DFT results

PBE0 predicts that a Sr–Sr defect pair (Sr_La–Sr_La) in rhombohedral LaAlO3 (space group R-3c) has a pairing energy for Sr_La[−] + Sr_La[−] ⇌ (Sr_La-Sr_La)[2−] (> 0 is attractive) of -0.12 eV.